Q: What does HSE06 hybrid DFT give for C6H12FeN8O8 in P-1?
A: The calculated lowest direct bandgap is 2.90 eV and the calculated Eg (with SOC) is 2.88 eV.